Simulation summary

formula, space group, case, method, remark, result
wurtzite AlN, P63mc, "Si on N's site, net spin 1 μB at charge 0 and 0 μB at charge -1", DD-r²SCAN, "such barriers missed their lab check, and real ones can be far lower", "classical activation energy for electron capture at charge 0, from the CC diagram 2.10 eV; Marcus activation energy for electron capture by the defect in charge state 0 2.07 eV"
reaction TaClBr2⁺(g) → TaClBr⁺(g) + Br(g), -, -, ωB97M-V//ωB97X-D3(BJ), not checked against measurements, dissociation energy at 0 K 4.29 eV
MgO, Fm-3m, "Cl on O's site, charge +1", DFT (PBEsol), -, Cl self-force constant (same in all directions) 13.8 eV/Å²
"Ir_i in CDO (SiCOH), CH3/Si = 2/3", -, "charge state q = +1, lowest-energy site per supercell, averaged over supercells", r2SCAN meta-GGA, this method missed its lab check; the glass is a bond-switching model, distance between Ir and the closest atom 1.55 angstrom
pristine TiN(100) against an amorphous SiO2 surface carrying 4.1 OH groups per nm², -, "initial uptake of (1-ethyl-1,4-cyclohexadiene)(ethylbenzene)ruthenium after the inhibitor (dimethylamino)trimethylsilane (100 Pa; a layer with a one-molecule gap in each cell wherever it stays), precursor pressure of 10 Pa", transition-state theory on r²SCAN+rVV10 (no better than guessing on published processes), "this method missed its lab check on sticking probabilities; first steps on ideal surfaces, not a film's selectivity; one patch of a glass that a learned potential made; the limits are for a further step that takes 1 s or no time; the reference surface relaxed to a lower form; the slab has a lower form; this approach missed its lab check on selectivity; uptake on SiO2 is rough; uptake on TiN(100) may be too low", "lower-bound log₁₀ uptake-rate ratio, TiN(100)/SiO2, at 150 °C 2.4; lower-bound log₁₀ uptake-rate ratio, TiN(100)/SiO2, at 250 °C 2.1; upper limit of the base-10 logarithm of the uptake rate on TiN(100) relative to SiO2 at 150 °C 12.4; upper limit of the base-10 logarithm of the uptake rate on TiN(100) relative to SiO2 at 250 °C 12.9"
tetragonal (P4mm) BaTiO3(001) sandwiched between RuO2-terminated SrRuO3(001) electrodes under short-circuit conditions, -, "thickness 17 cation planes, terminated by BaO, in-plane biaxial strain -1%, SrRuO3 in the cubic perovskite structure strained to match the ferroelectric, abrupt junctions, single-domain state", PBEsol on r²SCAN+rVV10 geometries, "the same calculation in HSE06 missed its lab check; sensitive to spin; a band edge is near the Fermi level in r2SCAN+rVV10, so carriers may spill into the film", electron barrier height for polarization directed away from the interface 0.86 eV; Schottky barrier for electrons Φ_Bn (P toward the contact) -0.02 eV; depth of the valence-band maximum below the electrode Fermi level (P away from the interface) 0.96 eV; hole injection barrier at the electrode to which the polarization points 1.85 eV
otherwise H-covered Ge(001)-2×1, -, "reaction GeH3* + H* → GeH2* + H2(g) (elimination from an adsorbed fragment; the group's H leaves with the other site's H) at the two atoms of one dimer (Ge-GeH3 and Ge-H), 2.56 nm² cell", RPBE//r²SCAN+rVV10, not checked against measurements; the path's product lies well above the lowest, "reaction energy to the separated products 1.47 eV; reaction energy, final state = products on the surface before desorption 1.47 eV; energy needed to release the adsorbed product into the gas phase -0.01 eV"
gas-phase reaction SiI3OC(CH3)(CHC(CH3)(O)) → CH3C(O)CHCCH2 + SiI3OH, -, -, PBE0-D3(BJ), not checked against measurements, "reaction enthalpy Δ_rH at T = 298 K 149.0 kJ mol⁻¹; molar reaction entropy at 298 K, 1 bar 211 J/(mol K)"